First-principles data

N-doped monoclinic Hf0.5Zr0.5O2 (P21/c) with N on 3.12% of anion sites and charge-compensating vacancies on 1.56% of O sites, epitaxially strained to the (111) plane of the polar phase at -2% biaxial strain, in its own lowest-energy orientation, single Hf16Zr16O61N2 SQS by HSE06 on r2SCAN+rVV10 geometries (remark: not checked against measurements; the monoclinic phase is strongly distorted) => energy difference from the polar Pca2_1 film, E − E_film(Pca2_1) -22.7 meV per formula unit